First-principles data

Crystal; Symmetry; Functional; Remark; Formation energy [eV per atom]
Fe3Al2Sn; P-3m1; hybrid DFT (HSE06); -; 0.13
W2TiMoSe8; Pmm2; DFT (r2SCAN); doubtful: it includes the strain energy of another functional's geometry; -0.75